AgAu3O2 in R-3m, rhombohedral; r2SCAN+rVV10 (remark: without LO-TO splitting); top zone-centre optical mode 576 cm^-1
HfSnO4 in Pmma, orthorhombic; DFT (r2SCAN) (remark: without LO-TO splitting); top zone-centre optical mode 965 cm^-1